First-principles data

tetragonal LiAgZnSiSe4 in I-4, No. 82
functional: DFT (PBEsol)
bulk modulus B0: 50 GPa

orthorhombic scandium hafnium nitride Sc2HfN2 in Immm, No. 71
functional: DFT (PBEsol)
bulk modulus B0: 168 GPa

tetragonal Sc-Co-Ni-Zn compound Sc6Co3NiZn2 in I4mm, No. 107
functional: r2SCAN meta-GGA
remark: doubtful
bulk modulus B0: 92 GPa

Ga2AlPAs2 in P3m1
functional: DFT (PBEsol)
bulk modulus B0: 75 GPa